* bare TiN(100) slab, reaction [C7H6O]* + Mo(CO)6 → [C7H6O]Mo(CO)5* + CO at a full inhibitor layer of benzaldehyde (bound by benzaldehyde → benzaldehyde*; 2.2 per nm²), 1.78 nm² surface unit cell, gas-phase pressure of 10 Pa: transition-state theory on optB88-vdW//r2SCAN+rVV10 (remark: not checked against measurements; a higher saddle may lie on the way; its electronic state is in doubt; no saddle was found; other bonds change too; the products lie above the transition state; with estimated vibrations) log10 of net reaction events per site per second at 150 °C, disregarding competing reactions -2.5, log10 of net reaction events per site per second at 250 °C, disregarding competing reactions -2.3, log10 of net reaction events per site per second at 350 °C, disregarding competing reactions -2.1
* bare W(110) surface, MoOCl4 adsorbed on a full inhibitor layer of butanethiol (bound by BuSH → C4H9S* + ½ H2; 6.1 per nm²), 1.48 nm² supercell: r2SCAN+rVV10 (remark: the adsorbed precursor is ionized, so this holds only at about one per cell) shortest Mo–H distance between the molecule and an inhibitor (Mo in the molecule, H in the inhibitor) 2.74 Å, height of the precursor Mo atom above the topmost heavy atom of the undisturbed layer 3.3 Å, net molecular charge in the adsorbed state (Bader partitioning) -0.72 e
* amorphous HfO2 with 6.7 OH/nm², reaction C2F3O2* + H2O → CF3COOH + OH* at a full inhibitor layer of CF3COOH (bound by CF3COOH + OH* → C2O2F3* + H2O; 4.2 per nm²), 1.19 nm² supercell: rev-vdW-DF2//r2SCAN+rVV10 (remark: r2SCAN+rVV10 missed its lab check on layers' densities and losses; one patch of a glass that a learned potential made) ΔE, separated reactants → adsorbed products 0.31 eV, reaction energy from the separated reactants to the separated products 0.92 eV
* Cu(100) carrying one Cl per two surface atoms in fourfold hollows, c(2×2) ordered, reaction Cl* + MoO2Cl2 → MoO2Cl3* (bound by one of its O in the place of that Cl), 1.01 nm² supercell: r2SCAN+rVV10 (remark: not checked against measurements; the product is barely a minimum) ΔE, separated reactants → adsorbed products 0.37 eV
* bare Ru(0001) surface, reaction Rh(acac)3 → Rh(acac)2* + acac* (Rh(acac)3 = tris(acetylacetonato)rhodium), 1.57 nm² supercell: r2SCAN+rVV10 (remark: this method missed its lab check on barriers; from a constrained structure, not a true saddle) apparent activation energy relative to the separated reactants -3.46 eV
* amorphous SiO2 with 4.1 OH/nm², reaction C10H23Si* + H2 → C10H24Si + H* at a full inhibitor layer of (dimethylamino)dimethyl(octyl)silane (bound by SiMe2(nOct)(NMe2) + H* → SiC10H23* + C2H7N; 2.8 per nm²), 1.45 nm² supercell: r2SCAN+rVV10 (remark: crowded by its periodic images; one patch of a glass that a learned potential made; the reference surface relaxed to a lower form; the slab has a lower form) partial charge of the reacting O atom at the transition state from Bader analysis -1.54 e, partial charge of the reacting Si atom at the transition state from Bader analysis 2.92 e